Simulation summary

O vacancy with 2 of its neighboring O swapped for 2 N, near the a-SiO2/a-InGaZnO4 interface, 6.4 Å into the a-InGaZnO4 from interface 1
functional: HSE
remark: one site in one model; a nearby site is lower; a lower state of another sort isn't counted; a lower structure may be missing; the defect moves or rebonds away from this site; an unsure charge correction; not checked against measurements
reaction energy of passivation referenced to N2 and O2 molecules (exothermic < 0), Fermi level at amorphous InGaZnO4 mid-gap: 3.22 eV

adsorbate-free Ta(110) surface, ordered monolayer of the phosphonic acid C12H11O3P (R-PO(OH)2 → RPO3H* + ½ H2, R = biphenyl-4-yl), coverage 4.35 molecules nm⁻², 2 per surface cell
functional: r²SCAN+rVV10 on rev-vdW-DF2 geometries
remark: this kind of calculation missed its lab check; such changes were mostly too negative
ΔΦ: -2.74 eV

Si(111):Cl with a single Cl on every topmost Si atom, surface Cl atom (bonded to Si; 3.3 Å above the adsorbate-free surface's top heavy atom) beside reacted ClF3 (split into Cl (on Si), 2 × F (on Si) and Cl2FSi (with Cl2Si from the slab, with no bond to the surface)), coverage 0.87 × 10¹⁴ cm⁻²
functional: PBEsol ΔSCF on r²SCAN+rVV10 geometries
remark: other products may be lower
Cl 2p3/2 BE (vs. E_vac of the adsorbate-free surface, one-point calibration to experiment): 206.15 eV

PbZrO3 (Pbam), Sn on Pb's site, on the 4g site with 4 O neighbours at a mean 2.50 Å
functional: HSE
shortest Sn–O bond length, q = -4: 2.39 Å
Δr(Sn) from the lattice site, q = -4: 0.76 Å